Calculated properties

According to hybrid DFT (HSE06), Ga2AlMo3Sb3 (#42) has a DOS near EF (about ±0.2 eV) of 0.052 states/eV per atom.
At the DFT-LDA level, CdCa4As (#123) shows a DOS near EF (about ±0.2 eV) of 0.446 states/eV per atom.
At the DFT (r2SCAN) level, Pd5Pt (#187) (with the lattice vectors of PtAg5) shows a DOS near EF (about ±0.2 eV) of 2.507 states/eV per atom, a direction-averaged Drude plasma frequency of 5.491 eV, an in-plane Drude plasma frequency of 5.881 eV, an ωp ∥ c of 4.612 eV, a bulk resistivity × MFP, directional mean of 5.300 10⁻¹⁶ Ω m² and a basal-plane resistivity scaling figure of merit (ρ0λ) of 4.371 10⁻¹⁶ Ω m².
At the SCAN level, Ti2Hf (#187) shows a DOS near EF (about ±0.2 eV) of 0.996 states/eV per atom and an average Fermi velocity of 2.513 10⁵ m/s.
According to DFT (r2SCAN), AlZnMgEu (#216) (P = 1.5 GPa) has a DOS near EF (about ±0.2 eV) of 0.574 states/eV per atom, an average Fermi velocity of 4.670 10⁵ m/s, a spin polarization ratio near the Fermi energy of 46.41 % and a maximum site-projected spin moment of 6.766 Bohr magnetons.
At the hybrid DFT (HSE06) level, InNiAu (#216) (with the lattice vectors of AuAgIn) (remark: doubtful: a missing or small moment may come from starting with too little spin, or none) shows a DOS near EF (about ±0.2 eV) of 0.499 states/eV per atom and a maximum site-projected spin moment of 0.000 Bohr magnetons.
According to r2SCAN+D3(BJ), MoNbS3Se (#156) (uniaxial strain ∥ [11-20]: +0.75%) has a DOS near EF (about ±0.2 eV) of 0.484 states/eV per atom, a ΔE vs. the undeformed cell of 0.584 meV atom⁻¹ and a uniaxial stress (tension positive) of 1.260 GPa.
According to r2SCAN+D3(BJ), vulcanite CuTe (Pmmn) (+4.5% biaxial strain in the (001) plane) has a DOS near EF (about ±0.2 eV) of 0.442 states/eV per atom, an average Fermi velocity of 5.917 10⁵ m/s and an average in-plane stress (tensile positive) of 2.791 GPa.
According to DFT (PBEsol), Hf2GeN (#194) has a DOS near EF (about ±0.2 eV) of 0.350 states/eV per atom, a Voigt–Reuss–Hill shear modulus of 95.28 GPa, a Young's modulus (Voigt–Reuss–Hill average) of 243.4 GPa, an elastic stiffness c11 of 274.1 GPa, an elastic stiffness c12 of 108.0 GPa and an elastic stiffness c13 of 147.4 GPa.
According to r2SCAN+rVV10, MgCu6In (P-6m2) has a DOS near EF (about ±0.2 eV) of 0.303 states/eV per atom.
At the WC level, TaZrAg (#67) shows a DOS near EF (about ±0.2 eV) of 0.963 states/eV per atom.
At the DFT (PBEsol) level, Zn3AuAl2 (#166) (with the lattice vectors of Mg2AuZn3) shows a DOS near EF (about ±0.2 eV) of 0.359 states/eV per atom, a direction-averaged Drude plasma frequency of 9.021 eV, an in-plane Drude plasma frequency of 8.523 eV, an ωp ∥ c of 9.942 eV, a bulk resistivity × MFP, directional mean of 7.611 10⁻¹⁶ Ω m² and a basal-plane resistivity scaling figure of merit (ρ0λ) of 8.586 10⁻¹⁶ Ω m².
According to hybrid DFT (HSE06), GaZnScSi (#47) (with the lattice vectors of ScZnGaAl) has a DOS near EF (about ±0.2 eV) of 0.358 states/eV per atom.
At the DFT-LDA level, GaAlAsBi (#156) (with the lattice vectors of GaAlAsSb) shows a DOS near EF (about ±0.2 eV) of 0.110 states/eV per atom.
At the BEEF-vdW level, palladosilicide (dipalladium silicide) shows a DOS near EF (about ±0.2 eV) of 0.218 states/eV per atom.
According to DFT (PBEsol), Hg3S2Se (Immm) (on the lattice of Cd3S2Se) has a DOS near EF (about ±0.2 eV) of 0.437 states/eV per atom.